formula  space group  system  functional  remark  result
MgZn<sub>7</sub>O<sub>8</sub>  Cm, no. 8  O monovacancy (V<sub>O</sub>), under growth conditions most conducive to the defect, on the 2a site at (0.28, 0, 0.67)  r2SCAN with HSE06 band edges  further charges may be stable  formation energy with Fermi level at valence band top (charge +2) -2.49 eV; formation energy with Fermi level at valence band top (charge +1) -0.59 eV; formation energy with Fermi level at valence band top (charge 0) 0.81 eV
CaZn(CO<sub>3</sub>)<sub>2</sub>  R-3, no. 148  O monovacancy (V<sub>O</sub>), under the most favorable growth conditions for the defect  r2SCAN with HSE06 band edges  -  formation energy with Fermi level at valence band top (charge +2) -2.33 eV; formation energy with Fermi level at valence band top (charge +1) 0.00 eV; formation energy with Fermi level at valence band top (charge 0) 2.39 eV; formation energy with Fermi level at valence band top (charge -1) 7.41 eV; formation energy with Fermi level at valence band top (charge -2) 13.48 eV